First-principles data

Ti5Sb3 [P6_3/mcm], substitutional Hf on the Ti site (8-fold site), 1/20 substitution / DFT-r2SCAN / unit cell dimension a: 8.072 Å / c lattice constant: 5.449 Å / average bond length at the dopant site (8 nearest neighbors): 2.870 Å / ΔV_atom/V_atom: 1.224 %